Computed values

formula	system	method	surface formation energy [J/m2]
orthorhombic CrB	(111) slab, NM calculation	DFT (PBE)	2.77